Simulation summary

formula & symmetry & system & method & remark & result \\
\hline
aluminum arsenide & F4̄3m & under uniaxial compression along [110], all other stress components relaxed & DFT (PBEsol) & - & σ_true (compression positive) at compressive strain ε = 0.8% 0.85 GPa; σ_true (compression positive) at compressive strain ε = 2% 2.20 GPa; σ_true (compression positive) at compressive strain ε = 4% 4.61 GPa; σ_true (compression positive) at compressive strain ε = 6% 7.25 GPa; σ_true (compression positive) at compressive strain ε = 8% 10.1 GPa; σ_true (compression positive) at compressive strain ε = 10% 13.3 GPa \\
GeTe & R3m & polar rhombohedral structure, in compression along [2-1-10], other stresses relaxed & RPBE & past the first instability in r2SCAN & σ_true (compression positive) at compressive strain ε = 14% 7.77 GPa; σ_true (compression positive) at compressive strain ε = 16% 10.1 GPa; σ_true (compression positive) at compressive strain ε = 18% 12.2 GPa; σ_true (compression positive) at compressive strain ε = 19% 12.7 GPa; σ_true (compression positive) at compressive strain ε = 19.5% 12.6 GPa; σ_true (compression positive) at compressive strain ε = 20% 10.7 GPa \\
silicon carbide & F4̄3m & under uniaxial compression along [111], all other stress components relaxed & r2SCAN meta-GGA & - & σ_true (compression positive) at compressive strain ε = 0.8% 4.62 GPa; σ_true (compression positive) at compressive strain ε = 2% 11.8 GPa; σ_true (compression positive) at compressive strain ε = 4% 24.4 GPa; σ_true (compression positive) at compressive strain ε = 6% 37.6 GPa; σ_true (compression positive) at compressive strain ε = 8% 51.3 GPa; σ_true (compression positive) at compressive strain ε = 10% 65.4 GPa \\
TaAl3 & I4/mmm & D022 structure, in compression along [001], other stresses relaxed & DFT (PBEsol) & - & σ_true (compression positive) at compressive strain ε = 0.8% 2.20 GPa; σ_true (compression positive) at compressive strain ε = 2% 5.59 GPa; σ_true (compression positive) at compressive strain ε = 4% 11.5 GPa; σ_true (compression positive) at compressive strain ε = 6% 17.4 GPa; σ_true (compression positive) at compressive strain ε = 8% 23.3 GPa; σ_true (compression positive) at compressive strain ε = 10% 28.7 GPa \\
platinum dialuminide & Fm3̄m & fluorite structure, uniaxial compression along [111], other stress components relaxed & DFT (PBEsol) & the structure may change to another form before the highest stress; past the first instability in r2SCAN & σ_true (compression positive) at compressive strain ε = 24% 25.9 GPa; σ_true (compression positive) at compressive strain ε = 26% 26.3 GPa; σ_true (compression positive) at compressive strain ε = 28% 32.0 GPa; σ_true (compression positive) at compressive strain ε = 30% 40.6 GPa \\